{"formula": "Mg2MnSbO6", "sg": "P1", "xc": "r²SCAN+U", "mean Bader atomic volume of magnesium [Å³]": 4.7, "mean Bader atomic volume of manganese [Å³]": 8.1, "mean Bader atomic volume of antimony [Å³]": 9.1, "mean Bader atomic volume of oxygen [Å³]": 13.3}
{"formula": "γ-CuBr", "xc": "r²SCAN", "number of 3d electrons per copper atom in filled states": 9.9, "band center ε_3d − E_VBM of occupied Cu states [eV]": -1.38, "number of 4p electrons per bromine atom in filled states": 5.5, "band center ε_4p − E_VBM of occupied Br states [eV]": -4.91}
{"formula": "CsBaSbF6", "sg": "P3", "xc": "HSE06", "calculated smallest direct gap [eV]": 6.57, "calculated band gap with SOC [eV]": 6.23, "calculated Eg^dir (with SOC) [eV]": 6.48}
{"formula": "ZrTi4Ni2", "sg": "Cmmm", "xc": "r²SCAN", "reflectance at a wavelength of 450 nm [%]": 51, "reflectance at a wavelength of 550 nm [%]": 59, "reflectance at a wavelength of 633 nm [%]": 62, "reflectance at a wavelength of 650 nm [%]": 63}
{"formula": "Sr2NiZn3Ge4", "sg": "P-4m2", "xc": "r²SCAN", "interband ε2 at 3 eV": 9.9, "interband ε2 at 5 eV": 8.6}
{"formula": "Hf3NiIr2Al3", "sg": "P-62m", "xc": "r²SCAN", "Fermi-level density of states [per eV per atom]": 0.31}
{"formula": "CaCo2Ge2", "sg": "I4/mmm", "xc": "r²SCAN", "volume [Å3/atom]": 16.0}
{"formula": "AuInBi", "sg": "C2/m", "xc": "r²SCAN+rVV10", "CIELAB lightness L*": 89, "a*": 0.00, "b* value": 4, "chroma C*": 4}
{"formula": "UFe2Ni", "sg": "P4/mmm", "xc": "r²SCAN", "magnitude of ms(U) with SOC [μB]": 1.59, "magnitude of ms(Fe) with SOC [μB]": 1.92, "magnitude of ms(Ni) with SOC [μB]": 0.18, "total spin magnetic moment with spin-orbit coupling [μB per formula unit]": 1.70}
{"formula": "La2Ir3CuGe4", "sg": "P-4m2", "xc": "r²SCAN", "Drude plasma frequency [eV]": 3.87, "Fermi-surface rms average of vF [×10⁵ m/s]": 4.65, "figure of merit ρ0λ [×10⁻¹⁶ Ω m²]": 16.4, "minimum plasma frequency [eV]": 1.93, "ωp,max [eV]": 4.54, "product of bulk resistivity and mean free path (ρ0λ) along the optimal axis [×10⁻¹⁶ Ω m²]": 12.1}
{"formula": "Pt2AgIn2", "sg": "P4/mbm", "xc": "r²SCAN", "Drude plasma frequency [eV]": 6.11, "Fermi-surface rms average of vF [×10⁵ m/s]": 9.61, "figure of merit ρ0λ [×10⁻¹⁶ Ω m²]": 13.1, "minimum plasma frequency [eV]": 5.53, "ωp,max [eV]": 7.14, "product of bulk resistivity and mean free path (ρ0λ) along the optimal axis [×10⁻¹⁶ Ω m²]": 9.10}
{"formula": "SrYAgSe3", "sg": "Pnma", "xc": "r²SCAN+rVV10 shifted to the HSE06 gap", "refractive index extrapolated to infinite wavelength": 2.57, "electronic dielectric constant": 6.62, "RI at 589 nm": 2.78, "zero-frequency electronic birefringence Δn(0)": 0.030, "Δn at 589 nm": 0.047, "direct absorption onset at α = 1 μm⁻¹ [eV]": 2.52}
{"formula": "C18H32Cl2N2O4", "sg": "P-1", "xc": "r²SCAN+rVV10", "electric field gradient (EFG) Vzz at nitrogen nuclei [×10²¹ V/m²]": -3.37, "N quadrupolar asymmetry parameter ηQ": 0.05, "size of the N NMR quadrupolar coupling CQ [MHz]": 1.67, "highest pure quadrupole resonance frequency of nitrogen [MHz]": 1.27, "electric field gradient (EFG) Vzz at chlorine nuclei [×10²¹ V/m²]": 34.8, "Cl quadrupolar asymmetry parameter ηQ": 0.13}
{"formula": "Na2PrErTe4", "sg": "P2/m", "xc": "r²SCAN+rVV10", "remark": "4f levels left out", "energy above the hull (EAH) [meV/atom]": 7, "density [g/cm^3]": 5.62, "formation energy with SOC [eV per atom]": -1.543}
{"formula": "Rb2TiHF7", "sg": "P21/m", "xc": "r²SCAN shifted to the HSE06 gap", "direct absorption onset at α = 1 μm⁻¹ [eV]": 7.28, "calculated absorption onset relative to the band gap [eV]": 0.05, "direct absorption onset at α = 10 μm⁻¹ [eV]": 7.36, "direct contribution to the absorption coefficient at 589 nm [per μm]": 0.00, "η_max of an ideal 0.5 μm thick solar cell (direct transitions only) [%]": 0.0}
{"formula": "BaScBi", "sg": "I4/mmm", "xc": "r²SCAN+rVV10", "elastic constant C11 [GPa]": 66.8, "elastic constant C12 [GPa]": 28.5, "elastic constant C13 [GPa]": 19.9, "elastic constant C33 [GPa]": 72.3, "elastic constant C44 [GPa]": 12.1, "elastic constant C66 [GPa]": 39.9}
{"formula": "CaAgBiTe3", "sg": "P21/m", "xc": "r²SCAN+rVV10 shifted to the HSE06 gap", "n (λ = 589 nm, E nearly ⊥ bc)": 4.61, "nb(589 nm)": 5.10, "index of refraction at 589 nm for light polarized 6° from the c-axis": 5.13}
{"formula": "CaPd4Al6", "sg": "P-6m2", "xc": "r²SCAN", "G [GPa]": 43.9, "Young's modulus E [GPa]": 117, "Poisson's ratio": 0.34, "density [g/cm^3]": 5.65, "hydrostatic bulk modulus [GPa]": 119, "elastic anisotropy (universal index)": 0.07}
{"formula": "CsPtUTe3", "sg": "Cmcm", "xc": "r²SCAN+rVV10", "formation enthalpy [eV per atom]": -0.95}
{"formula": "YPtSn", "sg": "P-62m", "xc": "r²SCAN", "maximum ρλ over the transport axes [×10⁻¹⁶ Ω m²]": 50.3}
{"formula": "Ca4FeO5", "sg": "C2/m", "xc": "r²SCAN+U", "incompressibility [GPa]": 123}
{"formula": "SrAgVO4", "sg": "P21/m", "xc": "r²SCAN", "mh* (2° from c) [mₑ]": 1.9, "mh* along b [mₑ]": 3.4, "effective hole mass along a direction tilted 2° from the normal to the b–c plane [mₑ]": 21}
{"formula": "Mg8Ag6In", "sg": "R-3", "xc": "r²SCAN", "Fermi-level density of states [per eV per atom]": 0.41}
{"formula": "Sc4Bi2AsSe", "sg": "P2/m", "xc": "r²SCAN", "distance between the nearest scandium and arsenic atoms [Å]": 2.75, "distance between the nearest scandium and selenium atoms [Å]": 2.80, "distance between the nearest scandium and bismuth atoms [Å]": 2.94}